Crystal, System, Functional, Remark, Oxygen-17 quadrupolar coupling C_Q [MHz], ηQ
amorphous phase of InGaZnO4 (3 K/ps quench), "O atom (bonded to 2 In and 2 Zn; 3.77 Å from the defect) at interstitial H (charge -1; as a hydroxyl; nearest metals Ga at 2.2 Å, In at 2.5 Å, Zn at 2.6 Å, Ga at 2.7 Å and Ga at 2.8 Å)", DFT-r2SCAN, "such values missed their lab check; a learned potential made the glass; it may ionize in a larger cell; metals trap two of the electrons, and in HSE06 such forms are almost never as stable as charge +1; includes a lasting rearrangement of the glass; the sign means little, as η is near 1", -2.85, 0.92